{"formula": "substitutional N on an O site near the amorphous HfO₂/amorphous In₂O₃ interface", "case": "2.3 Å into the amorphous In2O3 from interface 1", "xc": "DFT (r2SCAN)", "remark": "one site in one model; the glass itself may hold the carrier; includes a wider rearrangement of the stack; an unsure charge correction; its depth differs with its charge; the same calculation in HSE06 missed its lab check", "transition level above valence band of amorphous In2O3 (+7/+5) [eV]": 0.08}
{"formula": "clean silver (111) surface", "case": "ordered monolayer of the phosphonic acid C6H7O3P (R-PO(OH)2 → RPO3* + H2, R = phenyl)", "xc": "BEEF-vdW on rev-vdW-DF2 geometries", "remark": "not checked against measurements; a small difference, which magnifies errors", "reaction energy per added molecule (on going from 3.47 to 3.97 per nm², negative if favourable) [eV]": 3.7, "reaction energy per added molecule (on going from 3.97 to 4.63 per nm², negative if favourable) [eV]": 1.1}
{"formula": "diamond cubic Si", "sg": "Fd3̄m", "case": "Zn at a substitutional site next to a Ni interstitial defect, charge -1, spin 1/2, about Cs symmetry, nucleus: Si with 1 Ni at 2.30 Å and 4 Si at 2.35 to 2.45 Å, 2.3 Å from the atom with the most spin", "xc": "DD-PBE0 on HSE06 geometries", "remark": "the isotropic part lacks core polarization", "isotropic ²⁹Si hyperfine coupling a [MHz]": -6.12, "axial ²⁹Si hyperfine coupling b (A∥ = a + 2b) [MHz]": -8.31}
{"formula": "ZrN", "sg": "Fm3̄m", "case": "P interstitial defect, P takes a site of N and pushes that atom out, under 1 bar of P2, if no compound forms", "xc": "r²SCAN+rVV10 on rescaled r²SCAN geometries", "remark": "not checked against measurements", "log10 of the solubility in P atoms per host atom (100 °C)": -67.5, "log10 of the solubility in P atoms per host atom (400 °C)": -39.4, "log10 of the solubility in P atoms per host atom (800 °C)": -26.4}
{"formula": "beta-Ga₂O₃", "case": "Au incorporated on the Ga sublattice, charge +1, spin 1/2, on the Ga site with 6 O at a mean 2.00 Å, about C1 symmetry, nucleus: Ga with 6 O at 1.91 to 2.19 Å, 3.17 Å from the atom with the most spin", "xc": "r²SCAN on HSE06 geometries", "remark": "the isotropic part lacks core polarization; in a test radical the isotropic part was over 25% off the all-electron value", "isotropic ⁶⁹Ga hyperfine coupling a [MHz]": -23.2, "axial ⁶⁹Ga hyperfine coupling b (A∥ = a + 2b) [MHz]": 0.31}
{"formula": "intermediate of the SiF₃-OSi(OH)₃ + HF reaction (SiO₂ cluster model, Si–O cleavage, in water)", "case": "no further explicit waters, etchant at 1 mol/L, associative path; at this point: adduct", "xc": "ωB97M-V/SMD//B3LYP-D4", "Si-O Wiberg bond order (bond to the leaving group)": 0.35, "intrinsic atomic orbital charge on the central Si [e]": 2.12, "intrinsic atomic orbital charge on the leaving O [e]": -0.83}
{"formula": "reaction H2* → 2 H* on Al-terminated Al3Ta(110) precovered with 21.5 H per nm²", "case": "1.4 nm² cell", "xc": "r²SCAN+rVV10//rev-vdW-DF2", "remark": "the same calculation in rev-vdW-DF2 missed its lab check on clean surfaces' barriers; the barrier may be too high, as the path starts above the reactants' lowest state; the layer rearranges into a higher form than its reference, and a lower one may exist; the layer is metastable", "activation barrier from the adsorbed reactant [eV]": 1.35, "energy of the transition state relative to the gas-phase reactant [eV]": 1.28, "energy of the transition state less that on the clean surface, both relative to the gas [eV]": 0.32}
{"formula": "thermal-mode ALD Mo on Mo(321) (precursor: MoF₆, co-reactant: H₂)", "case": "doses: 10 Pa for 2 s then 100 Pa for 10 s, with 5 s purges", "xc": "a mean-field microkinetic model on rev-vdW-DF2 (worse than guessing on published processes)", "remark": "this model missed its lab check; every site acts as a step edge in the model; no growth of Mo; that may be false, as this functional puts deposition too far uphill", "net Mo growth per cycle (300 °C) [atoms/nm²]": 0.083}